Computed values

According to transition-state theory on HSE06-D3(BJ)//r2SCAN+rVV10, the reaction C4H12NSi* + H2 → C4H13NSi + H* at a full inhibitor layer of bis(dimethylamino)dimethylsilane (bound by SiMe2(NMe2)2 + H* → SiC4H12N* + C2H7N; 2.8 per nm²) on native oxide of Co metal (wurtzite CoO(0001) model, 5.7 bridging OH groups per nm²) (A = 1.40 nm², P = 10 Pa) (remark: r2SCAN+rVV10 missed its lab check on layers' densities and losses; a higher saddle may lie on the way; with estimated vibrations) has a log10 of the rate constant of the reaction from the adsorbed state in s⁻¹ (250 °C) of -11.7.
At the transition-state theory on rev-vdW-DF2//r2SCAN+rVV10 level, the reaction [C6H5O]* + Ru(EtCp)2 → EtCp* + [C6H5O]Ru(EtCp) (Ru(EtCp)2 = bis(ethylcyclopentadienyl)ruthenium) at a full inhibitor layer of phenol (bound by phenol → C6H5O* + H*; 1.7 per nm²), less one molecule per cell, on a-Si$_{3}$N$_{4}$ with 4.3 NH$_{2}$/nm² and 4.3 NH/nm² (A = 1.16 nm², P = 10 Pa) (remark: not checked against measurements; from a constrained structure, not a true saddle; its edge-sharing tetrahedra may be unusually reactive; one patch of a glass that a learned potential made; the slab has a lower form; with estimated vibrations) shows a log10 of the rate constant of the reaction from the adsorbed state in s⁻¹ (250 °C) of -37.2.
At the transition-state theory on optB88-vdW//r2SCAN+rVV10 level, the reaction MoO2Cl2 → MoO2Cl* + Cl* at a full inhibitor layer of aniline (bound by aniline → C6H6N* + ½ H2; 3.5 per nm²), less one molecule per cell, on (2×1) oxygen-covered W(110) surface (½ ML in threefold sites) (A = 1.70 nm², P = 10 Pa) (remark: not checked against measurements; an unconfirmed saddle; with estimated vibrations) shows a log10 of the rate constant of the reaction from the adsorbed state in s⁻¹ (400 °C) of 8.8.
At the transition-state theory on HSE06-D3(BJ)//r2SCAN+rVV10 level, the reaction O-H* + Ru(EtCp)(dmpd) → O-Ru(dmpd)* + EtCpH (Ru(EtCp)(dmpd) = (2,4-dimethylpentadienyl)(ethylcyclopentadienyl)ruthenium) on Cu2O(100) with 5.6 bridging OH per nm² (a model of copper's native oxide) (1.43 nm² cell, gas at 10 Pa) (remark: r2SCAN+rVV10 missed its lab check on sticking probabilities; a higher saddle may lie on the way; crowded by its periodic images) shows a log10 of the rate constant of the reaction from the adsorbed state in s⁻¹ (250 °C) of -6.9.
At the transition-state theory on rev-vdW-DF2//r2SCAN+rVV10 level, the reaction Si-H* + MoOCl4 → Si-Cl* + MoHOCl3 on NH$_{2}$/H-terminated Si(100)-(2×1) (one of each per dimer, all NH$_{2}$ on the same side of the dimer row) (A = 1.18 nm², P = 10 Pa) (remark: this method missed its lab check on sticking probabilities; an electron probably moves on adsorption; with estimated vibrations) shows a log10 of the rate constant of the reaction from the adsorbed state in s⁻¹ (250 °C) of 5.3.
At the transition-state theory on optB88-vdW//r2SCAN+rVV10 level, the reaction Mo(CO)6 → Mo(CO)5* + CO* at a full inhibitor layer of butyltrihydroxysilane (bound by Si(nBu)(OH)3 → SiC4H11O3* + ½ H2; 5.6 per nm²) on bare TiN(100) (1.78 nm² cell, gas at 10 Pa) (remark: not checked against measurements; a structure isn't fully relaxed; a surface atom is drawn up, over an unknown barrier; from a constrained structure, not a true saddle; its electronic state is in doubt; with estimated vibrations) shows a log10 of the rate constant of the reaction from the adsorbed state in s⁻¹ (250 °C) of -84.1.
At the transition-state theory on HSE06-D3(BJ)//r2SCAN+rVV10 level, the reaction Ru(Et-chd)* + H2 → RuH(Et-chd·H)* on amorphous Ta2O5 with 4.7 OH per nm², carrying the product of Ru(PhEt)(Et-chd) → RuC8H12* + C8H10* (and then C8H10 leaves to the gas) (1.27 nm² cell, gas at 10 Pa) (remark: not checked against measurements; a barrierless path may exist; a lower path may exist; includes a rearrangement of the surface; one patch of a glass that a learned potential made; the precursor's own reaction is doubtful; the slab has a lower form; with estimated vibrations) shows a log10 of the rate constant of the reaction from the adsorbed state in s⁻¹ (250 °C) of 5.3.
According to transition-state theory on ωB97M-V//r2SCAN+rVV10, the reaction O-H* + HfI4 → O-HfI3* + HI at a full inhibitor layer of (dimethylamino)trimethylsilane (bound by SiMe3(NMe2) + H* → SiC3H9* + C2H7N; 2.5 per nm²), less one molecule per cell, on amorphous HfO$_{2}$ surface bearing 6.7 OH groups per nm² (A = 1.19 nm², P = 10 Pa) (remark: not checked against measurements; a higher saddle may lie on the way; a lower path may exist; from a constrained structure, not a true saddle; one patch of a glass that a learned potential made; the rate leaves out the wait in a deeper state, so may be far too fast; the top may be a constrained point on the way into the layer; with estimated vibrations) has a log10 of the rate constant of the reaction from the adsorbed state in s⁻¹ (250 °C) of 0.0.
At the transition-state theory on optB88-vdW//r2SCAN+rVV10 level, the reaction aniline → NHPh* + H* (by N-H scission, on the surface's metal atoms) on bare cubic TaN(100), distorted (1.54 nm² cell, gas at 10 Pa) (remark: r2SCAN+rVV10 missed its lab check on sticking probabilities; a structure isn't fully relaxed; its electronic state is in doubt; the ideal slab's distortion is peculiar to this cell; with estimated vibrations) shows a log10 of the rate constant of the reaction from the adsorbed state in s⁻¹ (250 °C) of 1.7.
At the transition-state theory on optB88-vdW//r2SCAN+rVV10 level, the reaction Ru(tmm)(CO)3 → C7H5O3Ru* + H* (by C-H scission; Ru(tmm)(CO)3 = tricarbonyl(trimethylenemethane)ruthenium) at a full inhibitor layer of (dimethylamino)dimethyl(octyl)silane (bound by SiMe2(nOct)(NMe2) → SiC12H28N* + ½ H2; 1.9 per nm²) on pristine Ru(0001) (A = 1.57 nm², P = 10 Pa) (remark: not checked against measurements; an unconfirmed saddle; with estimated vibrations) shows a log10 of the rate constant of the reaction from the adsorbed state in s⁻¹ (250 °C) of 3.6.
At the transition-state theory on HSE06-D3(BJ)//r2SCAN+rVV10 level, the reaction Ge-H* + MoF6 → Ge-F* + MoHF5 on Si$_{0.5}$Ge$_{0.5}$(100)-(2×1):H (1 H per dimer atom) (A = 1.22 nm², P = 10 Pa) (remark: r2SCAN+rVV10 missed its lab check on sticking probabilities; a higher saddle may lie on the way; an electron probably moves on adsorption; its electronic state is in doubt; one random arrangement of the alloy; the path was followed in a higher electronic state; with estimated vibrations) shows a log10 of the rate constant of the reaction from the adsorbed state in s⁻¹ (250 °C) of 2.0.
At the transition-state theory on HSE06-D3(BJ)//r2SCAN+rVV10 level, the reaction MoCl5 → MoCl4* + Cl* at a full inhibitor layer of phenylphosphonic acid (bound by PhPO3H2 + OH* → PC6H6O3* + H2O; 3.6 per nm²), less one molecule per cell, on amorphous Al$_{2}$O$_{3}$ surface bearing 7.2 OH groups per nm² (A = 1.11 nm², P = 10 Pa) (remark: not checked against measurements; an unconfirmed saddle; one patch of a glass that a learned potential made; the reference layer relaxed to a lower form; the slab has a lower form; with estimated vibrations) shows a log10 of the rate constant of the reaction from the adsorbed state in s⁻¹ (400 °C) of -3.3.
According to transition-state theory on optB88-vdW//r2SCAN+rVV10, the reaction HfCl4 → HfCl3* + Cl* at a full inhibitor layer of 1,2-ethanedithiol (bound by ethanedithiol → C2H5S2* + ½ H2; 6.1 per nm²), less one molecule per cell, on pristine Cu(111) (A = 1.48 nm², P = 10 Pa) (remark: not checked against measurements; a surface atom is drawn up, over an unknown barrier; an unconfirmed saddle; the reference layer relaxed to a lower form; with estimated vibrations) has a log10 of the rate constant of the reaction from the adsorbed state in s⁻¹ (250 °C) of -4.7.
According to transition-state theory on HSE06-D3(BJ)//r2SCAN+rVV10, the reaction O-H* + Ru(EtCp)2 → O-Ru(EtCp)* + EtCpH (Ru(EtCp)2 = bis(ethylcyclopentadienyl)ruthenium) at a full inhibitor layer of (dimethylamino)dimethyl(octyl)silane (bound by SiMe2(nOct)(NMe2) + H* → SiC10H23* + C2H7N; 2.8 per nm²) on amorphous SiO$_{2}$ surface bearing 4.1 OH groups per nm² (A = 1.45 nm², P = 10 Pa) (remark: not checked against measurements; from a constrained structure, not a true saddle; one patch of a glass that a learned potential made; the slab has a lower form; with estimated vibrations) has a log10 of the rate constant of the reaction from the adsorbed state in s⁻¹ (250 °C) of -66.6.
At the transition-state theory on ωB97M-V//r2SCAN+rVV10 level, the reaction O-H* + Ru(tmm)(CO)3 → O-Ru(CO)3(tmm·H)* (Ru(tmm)(CO)3 = tricarbonyl(trimethylenemethane)ruthenium) on hydroxylated h-La$_{2}$O$_{3}$(0001) with 10.0 OH nm⁻² (A = 1.20 nm², P = 10 Pa) (remark: r2SCAN+rVV10 missed its lab check on sticking probabilities; includes a rearrangement of the surface; the saddle may be that of another motion; the slab has a lower form; the surface has many forms, and lower ones may exist; with estimated vibrations) shows a log10 of the rate constant of the reaction from the adsorbed state in s⁻¹ (250 °C) of 0.4.
According to transition-state theory on rev-vdW-DF2//r2SCAN+rVV10, the reaction MoO2Cl2 → MoOCl2* + O* at a full inhibitor layer of pinacolborane (bound by HBpin → BC6H12O2* + ½ H2; 2.6 per nm²) on pristine Mo(110) (A = 1.54 nm², P = 10 Pa) (remark: not checked against measurements; from a constrained structure, not a true saddle; its electronic state is in doubt; the adsorbed precursor is ionized, so this holds only at about one per cell; the top may be a constrained point on the way into the layer; with estimated vibrations) has a log10 of the rate constant of the reaction from the adsorbed state in s⁻¹ (400 °C) of -1.7.
At the transition-state theory on rev-vdW-DF2//r2SCAN+rVV10 level, the reaction O-H* + HfCl4 → O-HfCl3* + HCl at a full inhibitor layer of (dimethylamino)trimethylsilane (bound by SiMe3(NMe2) + H* → SiC3H9* + C2H7N; 3.0 per nm²) on monoclinic ZrO$_{2}$($\bar{1}$11), hydroxylated (4.5 bridging OH per nm²) (A = 1.33 nm², P = 10 Pa) (remark: not checked against measurements; from a constrained structure, not a true saddle; the top may be a constrained point on the way into the layer; with estimated vibrations) shows a log10 of the rate constant of the reaction from the adsorbed state in s⁻¹ (250 °C) of -4.9.
At the transition-state theory on optB88-vdW//r2SCAN+rVV10 level, the reaction MoO2Cl2 → MoO2Cl* + Cl* at a full inhibitor layer of aniline (bound by aniline → aniline*; 1.3 per nm²) on bare Ir(111) (1.59 nm² cell, gas at 10 Pa) (remark: not checked against measurements; with estimated vibrations) shows a log10 of the rate constant of the reaction from the adsorbed state in s⁻¹ (400 °C) of 12.6.
According to transition-state theory on HSE06-D3(BJ)//r2SCAN+rVV10, the reaction O-H* + Ru(EtCp)2 → O-Ru(EtCp)* + EtCpH (Ru(EtCp)2 = bis(ethylcyclopentadienyl)ruthenium) at a full inhibitor layer of 3-hexyne (bound by hexyne + H* → C6H11*; 2.7 per nm²) on Mo native oxide, modeled as a-MoO$_{3}$ with 4.1 OH/nm² (A = 1.46 nm², P = 10 Pa) (remark: not checked against measurements; a higher saddle may lie on the way; a lower path may exist; from a constrained structure, not a true saddle; one patch of a glass that a learned potential made; with estimated vibrations) has a log10 of the rate constant of the reaction from the adsorbed state in s⁻¹ (250 °C) of -15.4.